DFT results

TaMoO4 (space group P21/c, no. 14) by MACE-MPA-0 (machine-learned potential) (remark: without LO-TO splitting) → top optical phonon 753 cm-1
TaN (space group P63/mmc, no. 194) by optB86b-vdW (remark: without LO-TO splitting) → top optical phonon 666 cm-1